First-principles data

Formula & Symmetry & Case & Theory & Specific surface energy [J m-2] \\
\hline
Ru5Si3 (1 0 0) & #55 & half a layer of RuSi termination above Si & DFT (r2SCAN) & 2.48 \\
Sr2MgReO6 & C2/m & (001) surface, ending in half a plane of Mg over O & DFT (r2SCAN) & 1.38 \\